{"compound": "Cu3AsTe4", "space_group": "I-42m", "method": "HSE06 hybrid DFT", "highest Γ-point phonon frequency without LO–TO splitting (HSE06) [cm^-1]": 220}
{"compound": "SrCoF6", "space_group": "R-3m", "method": "HSE06 hybrid DFT", "highest Γ-point phonon frequency without LO–TO splitting (HSE06) [cm^-1]": 637, "Raman scattering efficiency of the strongest peak above 50 cm⁻¹ (HSE06) [10⁻⁹ per cm and steradian]": 230.0, "HSE06-calculated total Raman efficiency S_tot for shifts above 50 cm⁻¹ without LO lines [10⁻⁹ per cm and steradian]": 447.0, "area of the most intense Raman band as a percentage of the total spectral area (HSE06) [%]": 51, "ω of the strongest Raman mode in HSE06 [cm^-1]": 626}